At the r2SCAN level, C2 Hf3 S2 Zr1 (P3m1) shows a lattice constant a of 3.387 Å and a lattice constant c of 12.04 Å. According to HSE06, the (101) surface of Ge3 Nb1 Ti4 (I4/mcm) (6.8 Å thick layer) has a work function of 3.8 eV.